Calculated properties

With GW (G0W0 from r²SCAN), we obtain for lead sulfide in Cmcm (start: r²SCAN) a calculated E_gap of 1.77 eV. Measurements on PbS (Fm-3m) find a band gap of 0.4 eV (bulk).
Calculations on BiGaO6Sr2 in I4/m with r2SCAN meta-GGA yield an atomic volume of 13.0 Å^3/atom.
With r2SCAN meta-GGA, we obtain for SrCaAu2Si2 in P-3m1 a mass per unit volume of 6.89 g/cm³, a cohesive energy of 4.05 eV/atom and a density of states at the Fermi level of 0.442 per eV per atom.
With r2SCAN meta-GGA, we obtain for CaAlBO4 in I-4 a magnetic moment per atom of 0.00 Bohr magnetons per atom.
Calculations on Cr4Mn2Se7Te in R3m with r2SCAN meta-GGA yield a mass per unit volume of 5.32 g/cm³, a ΔE vs. competing phases of 10 meV/atom and a cohesive energy of 3.73 eV/atom.
Calculations on AuInP2S6 in P-31c with r²SCAN+rVV10 yield a magnetic moment per atom of 0.00 Bohr magnetons per atom.
Calculations on LiMoO2 in I41/amd with r²SCAN+U yield a magnetic moment per atom of 0.00 Bohr magnetons per atom.
With DFT (PBE), we obtain for BiHf3N in Pm-3m an atomic volume of 18.7 Å^3/atom.
With r2SCAN meta-GGA, we obtain for sodium aluminate in P63/mmc a mass per unit volume of 3.61 g/cm³ and a cohesive energy of 5.36 eV/atom. When NaAlO2 (orthorhombic, Pna21) is measured, the density is 2.754 g/cm³.
With r2SCAN meta-GGA, we obtain for Gd6InSn in Fm-3m a highest magnetic moment on any atom of 7.61 Bohr magnetons, a saturation magnetisation μ_0M_s of 2.37 T, an unsigned degree of spin polarisation at E_F of 27 % and a lowest energy among non-FM spin configurations, referenced to FM of 68 meV per magnetic atom.
Calculations on CsKS in P63mc with DFT (PBE) yield a mass per unit volume of 3.09 g/cm³, a ΔE vs. competing phases of 53 meV/atom and a cohesive energy of 2.55 eV/atom.
Calculations on CoCs2O3 in C2/m (element: Co) with PBEsol+U+V yield a mean U_LR of 6.62 eV, a mean extended Hubbard parameter V for metal–ligand pairs (linear response) of 1.46 eV and a d-state share of the valence band edge calculated with PBEsol+U+V of 10 %.
Calculations on AsBaHZn in P3m1 with DFT (PBE) yield a calculated lowest direct bandgap of 1.01 eV.
Calculations on Cu3Au-type Mn3Sb with r2SCAN meta-GGA yield a highest magnetic moment on any atom of 4.00 Bohr magnetons, a saturation magnetisation μ_0M_s of 0.57 T, an unsigned degree of spin polarisation at E_F of 49 % and a lowest energy among non-FM spin configurations, referenced to FM of -119 meV per magnetic atom.
Calculations on Co4O8Sr in C2/m with r²SCAN+U yield a magnetic moment per atom of 0.00 Bohr magnetons per atom.
With r²SCAN+D4, we obtain for claudetite (arsenic trioxide) a mass per unit volume of 4.33 g/cm³ and a ΔE vs. competing phases of 44 meV/atom. In experiments on As2O3 (P21/c), the density is 4020 kg/m³ (monoclinic (claudetite II)).